compound & method & shortest N–Rh bond length between adsorbate and surface [Å] & internal C-H bond length of the adsorbate [Å] & internal C-N bond length of the adsorbate [Å] & internal N-H bond length of the adsorbate [Å] \\
\hline
CH$_3$NH$_2$(ads) on Rh(111) & rev-vdW-DF2 & 2.14 & 1.10 & 1.48 & 1.03 \\